Computed values

| Crystal | Symmetry | Functional | Energy of formation [eV per atom] |
|---|---|---|---|
| Sr3PtAl2InPb2 | Amm2 | PBEsol | -0.53 |